Simulation summary

We ran WC on delta-ZrH2 and found that its DOS within ~0.4 eV of EF is 0.389 states/eV per atom.
When the Zr_Ta defect (site 1 of 3) in ordered Ta0.75Nb0.25N (space group Pm, no. 6) (x_Zr = 16.7%) is calculated with DFT (PBE), the DOS within ~0.4 eV of EF is 0.320 states/eV per atom.
When NbSSe (space group P63mc, no. 186) is calculated with SevenNet-l3i5 (machine-learned potential) (remark: doubtful: it includes the strain energy of another functional's geometry), the ΔEf is -0.89 eV/atom.
We ran r2SCAN meta-GGA on a sheet of NbWS2Se2 and found that its DOS within ~0.4 eV of EF is 0.443 states/eV per atom.